Computed values

La<sub>8</sub>PtSn<sub>2</sub> (space group C2/m) by DFT (r2SCAN) => Pt-site V<sub>zz</sub> -3.26 ×10²¹ V/m², electric field gradient asymmetry η at the platinum nucleus 0.53